Computed values

At the r2SCAN+rVV10 level, the reaction Al* + WCl6(g) → [1 W in Al's place, with 3 Cl adsorbed]* + AlCl3(g) at a top Al atom (originally bonded to 3 O) on clean surface of amorphous Al₂O₃ (simulation cell with a 1.11 nm² cross-section parallel to the surface) (remark: not checked against measurements; one patch of a glass that a learned potential made) shows a conversion reaction energy of -2.63 eV.
According to r2SCAN+rVV10, the reaction In* + Al(CH3)3(g) → [1 Al in In's place]* + In(CH3)3(g) at a top In atom (originally bonded to 5 O) on pristine bixbyite In₂O₃(111) surface (simulation cell with a 1.78 nm² cross-section parallel to the surface) (remark: not checked against measurements) has a conversion reaction energy of -1.47 eV.
At the rev-vdW-DF2//r2SCAN+rVV10 level, the reaction Zn* + BF3(g) → [1 B in Zn's place, with 1 F adsorbed]* + ZnF2(g) at a top Zn atom (originally bonded to 3 O) on clean w-ZnO(101̄0) (simulation cell with a 1.34 nm² cross-section parallel to the surface) (remark: not checked against measurements) shows a conversion reaction energy of 0.47 eV.
According to rev-vdW-DF2//r2SCAN+rVV10, the reaction Y* + SiF4(g) → [1 Si in Y's place, with 1 F adsorbed]* + YF3(g) at a top Y atom (originally bonded to 5 O) on pristine bixbyite Y₂O₃(111) surface (simulation cell with a 1.94 nm² cross-section parallel to the surface) (remark: not checked against measurements) has a conversion reaction energy of 0.37 eV.